Simulation summary

crystal, symmetry, case, theory, remark, calculated band gap [eV], experimental value
CeCo2Si2, I4/mmm, -, LDA, -, 0.00, "band gap 0 eV (a metal, no gap)"
tetragonal Co2YSi2, #139, at 5 GPa, vdW-DF-C09, -, 0.00, -
Cs2InBiI6, Fm-3m, -, r2SCAN, -, 0.53, -
half-Heusler TiNiGe, F-43m, +1.6% uniaxial strain along [111], HSEsol, -, 0.82, -
cubic Hg3Sc2Sb4, #215, +2.4% uniaxial strain along [110], HSE06, -, 0.89, -
monoclinic C10H6O6, #15, at 0.5 GPa, GW (G0W0 from HSE06), -, 5.00, -
mu-Ni6Nb7, -, -2% uniaxial strain along [1-100], r2SCAN, -, 0.00, -
orthorhombic CN2OSe2, #19, at 2 GPa, sX-LDA, -, 1.10, -
monoclinic ordered Rh5Sn0.5Ge2.5, #6, +3% biaxial strain in the (001) plane, r2SCAN, -, 0.00, -
orthorhombic InAg2SbSe4, #67, -, HSE06, -, 0.00, -
monoclinic ordered AgAl0.75Ga0.25Te2, #8, -1.5% uniaxial strain along [001], TASK, -, 0.28, -
hexagonal Fe3U2Si, #194, -, LDA, -, 0.00, -
V2CoIrSi2, P-4m2, +2% uniaxial strain along [110], HSE06, -, 1.17, -
HfZr2TiS8, C222, -, HSEsol, -, 0.57, -
LaYNi4Ga2, P-6m2, +3.6% biaxial strain in the (0001) plane, HSE06, -, 0.00, -
orthorhombic ordered Ti1.5Hf1.5V, #71, -, PBEsol, -, 0.00, -
MgHgZn2Te2Se2, P1, -, r2SCAN, -, 1.27, -
kawazulite (Bi2Te2Se), -, +1.5% uniaxial strain along [11-20], TM, -, 0.29, Bi2Te2Se (R-3m): band gap 0.3 eV (n-type)
chalcopyrite AgInS2, I-42d, -1% uniaxial strain along [110], PBEsol, -, 0.26, "unstrained AgInS2 (chalcopyrite, I-42d): band gap 1.9 eV"
trigonal ordered Hf0.8Ti0.2SSe, #156, +1% biaxial strain in the (0001) plane, HSE06+D3(BJ), -, 0.83, -
Hg3BeS4, Amm2, -, HSE06, -, 1.21, -
tetragonal AuCuK2Cl6, #139, "+1.5% biaxial strain in the (001) plane, other dimensions held", TASK, doubtful: the result may owe much to the strain of another method's geometry, 0.59, -
Nb2MoTe6, C2/m, -, OFR2, -, 0.00, -
VW3NiSi7, Pmm2, -, LDA, -, 0.00, -
WPd2Se6, C2/m, -, HSE06, -, 0.00, -
tetragonal Pd6CoFe, #123, -2.25% biaxial strain in the (001) plane, r2SCAN, -, 0.00, -
monoclinic TlAgRb2F6, #12, -2% uniaxial strain along [100], PBEsol+D3, -, 0.92, -
cubic CuPt4U, #216, -, MS1, -, 0.00, -
orthorhombic PdZrSi, #62, "+4.5% biaxial strain in the (001) plane, other dimensions held", HSE06, -, 0.00, -
tetragonal AgNiTi4, #123, -2% biaxial strain in the (110) plane, HSEsol, -, 0.00, -
monoclinic TiPbGeO5, #15, at 8 GPa, PBEsol, -, 1.68, -
triclinic C4H8N3O4As, #1, at 2 GPa, N12, -, 3.43, -